Calculated properties

La3In2Ge (space group P-3m1, trigonal) was studied in r2SCAN, where its volume per atom equals 29.2 Å³/atom.
Within r2SCAN+rVV10, BiIn2SbTe6 (space group Pm, monoclinic) is found to have a volume per atom of 32.7 Å³/atom.
Within LDA, Cu2In (space group Cmcm, orthorhombic) (+1% biaxial strain in the (001) plane) is found to have a calculated band gap of 0.00 eV.
Within PET-OMat-S (machine-learned potential), Cd4HgSeTe4 (space group R3m) is found to have a bulk modulus of 35 GPa.
Within SCAN, Ni2CuIn (space group P4/mmm, tetragonal) is found to have a formation energy per atom of -0.04 eV/atom.
TaNb5In2 (space group I4/mmm, tetragonal) was studied in HSE06, where its volume per atom equals 18.7 Å³/atom.
ErAuCu4 (space group F-43m, cubic) (-2.4% biaxial strain in the (001) plane) was studied in PBEsol, where its crystallographic density D_x equals 12.23 g/cc, its mean nearest-neighbour distance equals 2.542 angstrom, its minimum first-shell distance around Cu equals 2.389 angstrom, its distance from Cu to its farthest first-shell neighbor equals 2.484 angstrom and its (001) out-of-plane strain equals 2.645 %.
Within PBEsol, Ca3S2Te (space group P-3m1, trigonal) (-0.75% biaxial strain in the (0001) plane) is found to have a volume per atom of 24.8 Å³/atom.
HfFe4Au (space group F-43m, cubic) was studied in PBEsol, where its N(E) within ~0.2 eV of E_F equals 1.024 states/eV per atom, its spin polarization P close to the Fermi level equals -45.47 %, its Hill-averaged shear modulus G_H equals 100.4 GPa, its Hill Young's modulus E_H equals 256.6 GPa, its C11 equals 296.2 GPa and its C12 equals 140.3 GPa.
Within LDA, B19 TiPt (+2% biaxial strain in the (001) plane, other dimensions held) is found to have a N(E) within ~0.2 eV of E_F of 1.100 states/eV per atom and a Fermi velocity averaged over the Fermi surface of 3.132 10⁵ m/s.
Within HISS, RuW2C2N (space group Amm2) is found to have a N(E) within ~0.2 eV of E_F of 0.203 states/eV per atom.
Within HSE06, Ga2BAlN3P (space group Pm, monoclinic) is found to have a formation energy per atom of -0.66 eV/atom.
BaPtZn2Ga (space group I4mm, tetragonal) was studied in r2SCAN, where its crystallographic density D_x equals 8.275 g/cc, its mean nearest-neighbour distance equals 2.735 angstrom, its lattice constant a equals 4.562 angstrom, its unit cell dimension c equals 10.28 angstrom and its ⟨d⟩ from the Ga site to its 5 NNs equals 2.615 angstrom.
SrMgAgSn2 (space group I-4m2, tetragonal) was studied in r2SCAN+D3(BJ), where its N(E) within ~0.2 eV of E_F equals 0.209 states/eV per atom.
Within r2SCAN, Mg3ZnSi2S8 (space group R-3m) is found to have a hole effective mass m_h* harmonically averaged over directions of 0.723 m_e, a Γ-point frequency of the computational cell's topmost phonon branch of 473.5 1/cm and a mixing energy relative to Mg2SiS4 and Zn2SiS4 in the Fd-3m structure of 2.708 meV atom⁻¹.
Within r2SCAN, La4LuSc3O12 (space group P-1) is found to have a volume per atom of 13.7 Å³/atom.